We ran DFT-r2SCAN on ytterbium oxysulfide (Yb2O2S) [P-3m1, no. 164] (at 6 GPa) and found that its electron band mass is 0.64 m_0.
We ran r2SCAN+rVV10 on ZnGaAlS4 [I-4, no. 82] ((001) plane strained biaxially by +1.2%) and found that its electron band mass is 0.27 m_0.
We ran r2SCAN+D3(BJ) on magnesium scandium sulfide (MgSc2S4) [R-3m, no. 166] and found that its electron band mass is 1.50 m_0.
We ran rVV10 on C4H5ClN2O4 [P21/c, no. 14] (at 3 GPa) (remark: doubtful: the result may have an error that comes from the set-up or the analysis) and found that its electron band mass is 3.39 m_0.
When TeSO4 [C2/c, no. 15] is calculated with HSE06+D3 (remark: doubtful), the electron band mass is 2.03 m_0.
When MgHgTe2 [Pmn21, no. 31] (-1.5% strain applied along the [010] axis) is calculated with vdW-DF2, the electron band mass is 0.06 m_0.
When C12H4N2Se2 [P-1, no. 2] is calculated with r2SCAN+D3(BJ), the electron band mass is 1.77 m_0.
We ran SOGGA on W3MoS7Te [P3m1, no. 156] and found that its electron band mass is 0.41 m_0.